| Compound | Case | Theory | Configuration-coordinate difference ΔQ between the q = +1 and q = 0 equilibrium geometries [amu^½ Å] | Peak atomic displacement for the +1/0 charge-state pair [Å] |
|---|---|---|---|---|
| monoclinic HfO₂ | barium at the hafnium position, μ_tot(q = +1) = 1 μB, μ_tot(q = 0) = 0 μB | HSE06 | 2.99 | 0.31 |